r2SCAN run on orthorhombic SrPbIr2O6 [Pmn2_1] finished: heat of formation = -1.35 eV/atom
MACE-MPA-0 (machine-learned potential) run on cubic titanium(IV) carbide [Fm-3m], in the unit cell of HfC finished: longitudinal acoustic velocity (polycrystalline average) = 8.296 km s⁻¹, S-wave velocity of the polycrystalline material = 5.538 km s⁻¹, θ_D from elastic constants = 775.1 K
HSEsol run on monoclinic Lu4AlNbO10 [Cc] finished: calculated minimum direct energy gap = 5.027 eV
LAK run on tetragonal RuNiAl2 [P4/mmm], ε_[001] = +1.2%, uniaxial (remark: doubtful: it includes the strain energy of another functional's geometry) finished: E(ε) − E(0) = -1.928 meV/atom
r2SCAN run on orthorhombic sodium monoxide [Pnma], uniaxial [100] strain of +3%, laterally clamped finished: calculated minimum direct energy gap = 2.574 eV
PBEsol run on wurtzite aluminum monophosphide, +3.38% [11-20]/[0001] shear strain finished: calculated minimum direct energy gap = 2.273 eV [measured: unstrained AlP (F-43m): smallest direct gap 3.6 eV (298 K)]
PET-OMat-S (machine-learned potential) run on trigonal PdAgAuIn [P3m1] (remark: without LO-TO splitting) finished: maximum zone-center phonon frequency (no LO-TO splitting) = 186 1/cm
r2SCAN run on tetragonal Ba2S3 [I4_1md] finished: calculated E_gap = 1.91 eV
PBEsol run on rhombohedral Ti3Nb2CN4 [R3m], ε_[0001] = +1%, uniaxial finished: lattice constant a = 3.008 angstrom, lattice parameter c = 38.08 angstrom, mass density = 6.635 g/cc, mean nearest-neighbour distance = 2.139 angstrom, d_min(N–first shell) = 2.096 angstrom, longest center-to-vertex distance in the N coordination polyhedron = 2.199 angstrom
PET-OMat-S (machine-learned potential) run on 2H-CuScO2 [P63/mmc] finished: softest optical mode frequency at q = 0 (negative if unstable) = 51.58 1/cm
PBEsol run on Ba4Ti3O10 [Cmce], -2.4% uniaxial strain along [010] finished: longest center-to-vertex distance in the Ba coordination polyhedron = 2.835 angstrom, mean ε_trans = 0.536 %
PBEsol run on tetragonal SnZr2NbO8 [P-4m2] finished: calculated E_gap = 0.00 eV